First-principles data

H2* on F-precovered Mo(110), 10.7 F nm⁻², surface cell area 1.12 nm²; rev-vdW-DF2 (remark: an adsorbed state may be short-lived; the layer has a lower arrangement that the search missed); minimum bond length from adsorbed-species hydrogen to surface molybdenum: 1.95 Å; length of the H–H bond in the adsorbed state: 0.84 Å